{"formula": "HfMoN (1 0 0) surface", "sg": "#129", "case": "9.5-Å-thick slab", "xc": "DFT (LDA)", "work function [eV]": 3.82}
{"formula": "Co₃Fe₂", "case": "(0001)-oriented film, film thickness ~8 Å, {111}-oriented with respect to the parent cubic axes, Pd in place of the outermost Co", "xc": "DFT (r2SCAN)", "work function [eV]": 4.35}